First-principles data

TlLuSe2 in R-3m was studied in HSE06, where its calculated direct gap Eg^dir equals 2.63 eV.

KPtCu in Cmcm was studied in r2SCAN, where its calculated direct gap Eg^dir equals 0.49 eV.

K2TlTaTe4 in I-42m was studied in HSE06, where its calculated direct gap Eg^dir equals 1.96 eV.

Within PBE, Li3Sc3Ni2Ge3 in P3m1 is found to have a calculated direct gap Eg^dir of 0.40 eV.

Li6NBr3 in Fm-3m was studied in HSE06, where its calculated direct gap Eg^dir equals 3.54 eV, its crystal density equals 2.73 g/cm^3 and its ΔE vs. competing phases equals 60 meV atom⁻¹.

Within PBE+U, calcite-type iron borate is found to have a calculated direct gap Eg^dir of 2.02 eV.

CsPb2I5 in I4/mcm was studied in r2SCAN+rVV10, where its calculated direct gap Eg^dir equals 2.28 eV.

CoO2 in I-42d was studied in r2SCAN+U+rVV10, where its calculated direct gap Eg^dir equals 1.58 eV.

K2Mn3F6 in C2/m was studied in r2SCAN+U, where its calculated direct gap Eg^dir equals 1.40 eV.

Within r2SCAN, CaLu2HfO6 in Pc is found to have a calculated direct gap Eg^dir of 5.48 eV and a calculated Eg^SOC of 5.30 eV.

Within r2SCAN, KPrTe2 in R-3m (remark: 4f levels left out) is found to have a calculated direct gap Eg^dir of 2.29 eV.

Within r2SCAN+U, NaCrTcO4 in Cmc21 is found to have a calculated direct gap Eg^dir of 1.40 eV.

Rb2MoO4 in C2/m was studied in HSE06, where its calculated direct gap Eg^dir equals 6.10 eV.

Within HSE06, ZrI3 in P-62c is found to have a calculated direct gap Eg^dir of 1.37 eV.

NaSnP in P63mc was studied in HSE06, where its calculated direct gap Eg^dir equals 1.53 eV, its crystal density equals 3.64 g/cm^3 and its ΔE vs. competing phases equals 29 meV atom⁻¹.

Within PBE, lanthanum oxyselenide in I4/mmm is found to have a calculated direct gap Eg^dir of 2.55 eV.